r²SCAN predicts that an O atom (bonded to 2 In, 1 Ga and 1 Zn; 3.64 Å from the defect) at interstitial H (charge -1; as H on metal; nearest metals Zn at 1.7 Å, In at 2.1 Å, Zn at 2.9 Å, Ga at 3.0 Å and In at 3.2 Å) in amorphous InGaZnO4 (remark: not checked against measurements; a learned potential made the glass; usually not the lowest form at this charge; includes a lasting rearrangement of the glass; without the cell's charged background, about 0.2 eV higher per unit of positive charge; with the core hole its sign may differ) has an initial-state O 1s binding-energy shift (relative to its element's mean in the defect-free film) of 0.31 eV and an initial-state O 1s binding-energy shift (relative to the same atom without the defect) of 0.00 eV.